We ran LDA on HfMoN (P3m1) and found that its density of states within about 0.4 eV of the Fermi level is 0.362 states/eV per atom. When a Cr-on-Zn substitution (Cr_Zn) in ZnGeO3 ilmenite (1 in 8) is calculated with PBEsol+DMFT, the largest lasting moment of a d shell in the paramagnet is 3.868 μB and the largest instantaneous moment of a d shell is 3.914 μB. We ran r²SCAN on a neutral vanadium-on-Zn antisite in Zn2V3O8 (C2/m, no. 12) (26-atom cell) and found that its net spin moment of the cell is 9 μB and its largest spin moment on one atom is 1.173 μB. When V4Co3Os (Im-3m) is calculated with r²SCAN, the net moment is 0.83 μB per atom. When CsICl6 (R-3m) is calculated with WC, the hole mass (harmonic mean over directions) is 1.230 m_e. When a (100)-oriented surface of YHf2Zr3N6 (C2/m, no. 12) (6.9 Å film) is calculated with GGA-PBEsol, the work function is 2.49 eV. When L12 Fe3Ge is calculated with PET-OMat-S (machine-learned potential), the shear modulus (Hill average) is 64.40 GPa, the Young's modulus (Hill average) is 168.7 GPa, the elastic constant C11 is 193.6 GPa, the elastic constant C12 is 124.8 GPa, the elastic constant C44 is 97.89 GPa and the Poisson's ratio (Hill average) is 0.310. We ran mBEEF on a neutral missing Bi atom (v_Bi) in BaCuBi (P-6m2, no. 187) (24-atom cell) and found that its density of states within about 0.4 eV of the Fermi level is 0.429 states/eV per atom. We ran vdW-DF-cx on a La-on-Y substitution (La_Y) in CaYIn6 (P4/mmm, no. 123) (1 in 4) and found that its density of states within about 0.4 eV of the Fermi level is 0.485 states/eV per atom. When WSb2S (C2/m, no. 12) is calculated with GGA-PBEsol (remark: without LO-TO splitting), the top optical phonon is 427 cm⁻¹. We ran GGA-PBEsol on a (110)-oriented surface of Au2GaSb (I-42d, no. 122) (6.4 Å film) (remark: doubtful: the cell's symmetry or starting geometry may have kept it from a lower structure) and found that its surface energy is 0.47 J/m². We ran r²SCAN on RuPtNi2Al4 (P4/mmm, no. 123) and found that its density of states within about 0.4 eV of the Fermi level is 0.368 states/eV per atom. When a vanadium-on-Si substitution in orthorhombic Ba2SiO4 (Pnma, no. 62) (1 in 4) is calculated with HSE06, the substitution energy is 1.65 eV. When InAl3P3As (Pm) is calculated with HSE12, the calculated band gap is 2.63 eV. When Ba6NO3F2 (C2/m, no. 12) is calculated with SevenNet-0 (machine-learned potential) (remark: without LO-TO splitting), the top optical phonon is 288 cm⁻¹. When a neutral missing Zn atom (v_Zn) (next to 3 Si) in Ca2Zn2SiGe (P-6m2, no. 187) (24-atom cell) is calculated with LDA, the density of states within about 0.4 eV of the Fermi level is 0.296 states/eV per atom. We ran r²SCAN on Zr10ZnCdPb6 (P-31m, no. 162) and found that its volume is 22.4 Å³ per atom. We ran GGA-PBEsol on ZrCrMo5P4 (Amm2) and found that its mean distance from Mo to its 4 nearest neighbours is 2.446 Å. We ran LAK on W2SiN (P2, no. 3) and found that its density of states within about 0.4 eV of the Fermi level is 0.356 states/eV per atom. We ran GGA-PBEsol on Cd3Zn2Se2Te3 (R3m) and found that its lowest optical phonon at the zone centre (negative if imaginary) is 23.67 cm⁻¹. When a (10-10)-oriented surface of Hf6Sn2Ge (P-62m, no. 189) (19.6 Å film) is calculated with HSE06, the calculated band gap is 0.00 eV. We ran GGA-PBEsol on a neutral missing Sc atom (v_Sc) in Sc2TiZnN (P4/mmm, no. 123) (30-atom cell) and found that its density of states within about 0.4 eV of the Fermi level is 0.743 states/eV per atom. We ran r2SCAN+rVV10 on Co6Al7Ga (Pm, no. 6) (remark: doubtful: it includes the strain energy of another functional's geometry) and found that its energy of formation is -0.38 eV per atom. When Se substituting for Te (site 2 of 2) in ScTe (P63/mmc) (1 in 16) is calculated with LDA, the density of states within about 0.4 eV of the Fermi level is 0.601 states/eV per atom.